Benchmark for double hexagonal close-packed Pr

Debye temperature. Calculations give 158 K with r2SCAN meta-GGA. Measurements give 152 K (calorimetric, limit T to 0 K), 153 K (α, from elastic constants, at 0 K) and 144 K (α, from elastic constants, from sound velocity).

Bulk modulus. Calculations give 31.5 GPa with r2SCAN meta-GGA. Measurements give 28.8 GPa (hexagonal), 28.9 GPa (α, double close-packed hexagonal, 300 K) and 30.6 GPa (measurement temperature between 1 and 300 K).

Density. Calculations give 6.38 g/cm³ with r2SCAN meta-GGA. Measurements give 6.773 g/cm³ (hexagonal).